Calculated properties

Q: What does r²SCAN give for orthorhombic SrZn4Si2 in Cmmm, No. 65?
A: The g(E_F) is 0.22 per eV per atom.

Task: estimate the r²SCAN result for tetragonal SrAg6In2 in P4/mmm, No. 123.
Answer: g(E_F) 0.38 per eV per atom

Q: What does r²SCAN give for tetragonal CmFePO in P4/nmm, No. 129?
A: The g(E_F) is 0.035 per eV per atom.

Task: estimate the r²SCAN result for orthorhombic V12MnSn3 in Pmmm, No. 47.
Answer: g(E_F) 0.84 per eV per atom

Task: estimate the r²SCAN result for rhombohedral CaNi4P2 in R-3m, No. 166.
Answer: g(E_F) 0.57 per eV per atom

Task: estimate the r²SCAN result for tetragonal TiRhPdZn in I-4m2, No. 119.
Answer: g(E_F) 0.34 per eV per atom

Q: What does r²SCAN give for monoclinic Ta4Ru5Rh in C2/m, No. 12?
A: The g(E_F) is 0.44 per eV per atom.

Task: estimate the r²SCAN result for orthorhombic La3Cu2Zn2Si4 in Immm, No. 71.
Answer: g(E_F) 0.39 per eV per atom

Task: estimate the r²SCAN result for cubic Cu2Hg2SF6 in Fd-3m, No. 227.
Answer: g(E_F) 0.29 per eV per atom

Task: estimate the r²SCAN result for rhombohedral Ca2Au15Sn2 in R-3m, No. 166.
Answer: g(E_F) 0.33 per eV per atom

Task: estimate the r²SCAN result for orthorhombic Hf6C4P in Cmcm, No. 63.
Answer: g(E_F) 0.17 per eV per atom

Task: estimate the r²SCAN result for monoclinic Sc8Ni2Ag in C2/m, No. 12.
Answer: g(E_F) 0.78 per eV per atom

Q: What does r2SCAN+rVV10 give for La3MgO in Cmmm?
A: The g(E_F) is 0.78 per eV per atom.

Task: estimate the r²SCAN result for orthorhombic Mg14ZrGa in Amm2, No. 38.
Answer: g(E_F) 0.46 per eV per atom

Q: What does r²SCAN give for trigonal Ti3TaMn8 in P3m1, No. 156?
A: The g(E_F) is 0.47 per eV per atom.

Q: What does r2SCAN+rVV10 give for MnRhTe4 in P2/m?
A: The g(E_F) is 0.35 per eV per atom.

Q: What does r²SCAN give for orthorhombic CeIrSi2 in Cmcm, No. 63?
A: The g(E_F) is 0.90 per eV per atom.

Task: estimate the r²SCAN result for rhombohedral W2Cr3Si in R-3m, No. 166.
Answer: g(E_F) 0.81 per eV per atom

Task: estimate the r²SCAN result for tetragonal Mn2Fe5AlB2 in P4/mbm, No. 127.
Answer: g(E_F) 0.18 per eV per atom

Task: estimate the r²SCAN result for tetragonal SrAg4Ga2 in P4_2/mnm, No. 136.
Answer: g(E_F) 0.36 per eV per atom

Q: What does r²SCAN give for Zr2Pt9Cu in P4/mmm?
A: The g(E_F) is 0.75 per eV per atom.

Q: What does r²SCAN give for monoclinic Au2Zn8Sn in C2/m, No. 12?
A: The g(E_F) is 0.33 per eV per atom.

Q: What does r²SCAN give for tetragonal NbNi8 in I4/mmm, No. 139?
A: The g(E_F) is 1.09 per eV per atom.

Task: estimate the r²SCAN result for rhombohedral YNiCuAl in R3m, No. 160.
Answer: g(E_F) 0.56 per eV per atom